Simulation summary

crystal  method  interface energy [J m⁻²]
AuCu deposited on Ge (111)  DFT-r2SCAN  0.57
ErSi on Si(001)  DFT-r2SCAN  1.04
TaSi₂ deposited on SiGe (100)  DFT-r2SCAN  1.67
Ag₃In deposited on GaN (0001̄)  DFT-r2SCAN  1.19